formula & symmetry & system & method & remark & result \\
\hline
NiCuAl$_2$ & Fm-3m & (110) surface plane, 6.2 Å film & HSE06 & - & calculated bandgap 0.00 eV \\
PbCd$_5$S$_3$Se$_3$ & Cm & neutral Se vacancy (site 3 of 3), 36-atom cell, from the pure elements & HSE06 & - & energy of formation 2.64 eV \\
InGa$_3$Al$_2$As$_6$ & P1 & neutral As self-interstitial, 24-atom cell, from the pure elements & PET-OMat-S (machine-learned potential) & - & energy of formation 2.88 eV \\
ZrSnTe$_2$S$_2$ & - & 2D slab & MS-B86bl & doubtful: it includes the strain energy of another functional's geometry & mixing enthalpy ΔH$_{mix}$ with respect to ZrSnTe$_4$ and ZrSnS$_4$ in the same 2D structure 56.62 meV per atom \\
güggenite (MgCu$_2$O$_3$) & - & Na substituting for Cu, 25% Na & LDA+U & - & electronic density of states near the Fermi level (within about 0.4 eV) 0.301 states/eV per atom \\
CsCl-type CaPd & Pm-3m & (110) surface plane, 14.7 Å film & r2SCAN+D3(BJ)-ATM & - & WF 3.10 eV \\
BeCd$_4$Se$_5$ & I-4 & - & PET-OMAD-S+D3(BJ) (machine-learned potential) & - & elastic constant C$_{44}$ 26.34 GPa; Voigt-Reuss-Hill Poisson ratio ν$_{VRH}$ 0.358; v$_L$ (polycrystal) 3.828 km s⁻¹; shear sound speed (polycrystalline) 1.799 km s⁻¹; Debye temperature (elastic) 207.4 K \\
ZrCu$_2$Sn & P6$_3$/mmc & neutral interstitial H, 32-atom cell & HISS & - & electronic density of states near the Fermi level (within about 0.4 eV) 0.238 states/eV per atom \\